Simulation summary

With LAK, we obtain for GeSi4C (space group P3m1, #156) an energy of formation of 0.39 eV/atom.

Calculations on Pd3Pt3GeSi2 (space group P-6) with RPBE (remark: doubtful: it includes the strain energy of another functional's geometry) yield an energy of formation of -0.58 eV/atom.

Calculations on Ta4NbVC2N4 (space group P3m1, #156) with BLYP (remark: doubtful: it includes the strain energy of another functional's geometry) yield an energy of formation of -0.95 eV/atom.

With PET-OMat-S+D3(BJ) (machine-learned potential), we obtain for ZnCdCu4Si2Se8 (space group Pm, #6) an energy of formation of -0.34 eV/atom.

Calculations on LaScNb2O8 (space group I-4) with MACE-MPA-0 (machine-learned potential) yield an energy of formation of -3.16 eV/atom.

Calculations on intermetallic RhCo (space group R-3m, #166) with optB86b-vdW (remark: doubtful: it includes the strain energy of another functional's geometry) yield an energy of formation of 0.09 eV/atom.

Calculations on Pb2ZnSe3 (lead zinc selenide) (space group I4/mmm, #139) with rev-vdW-DF2 yield an energy of formation of -0.46 eV/atom.

Calculations on TiMoS4 (titanium molybdenum sulfide) (space group P-6m2, #187) with rev-vdW-DF2 yield an energy of formation of -1.17 eV/atom.

With SevenNet-l3i5+D3(BJ) (machine-learned potential), we obtain for CaPbTi2O6 (calcium lead titanium oxide) (space group P4mm, #99) an energy of formation of -2.77 eV/atom.

Calculations on Rb2CuMnF6 (rubidium copper manganese fluoride) (space group Fm-3m, #225) with PBE+U yield an energy of formation of -2.69 eV/atom.

With PBE, we obtain for CdZnS2 (cadmium zinc sulfide) (space group P3m1, #156) (remark: doubtful: it includes the strain energy of another functional's geometry) an energy of formation of -0.70 eV/atom.

Calculations on Bi2TaPO8 (space group Cm) with r²SCAN (remark: doubtful: it includes the strain energy of another functional's geometry) yield an energy of formation of -1.99 eV/atom.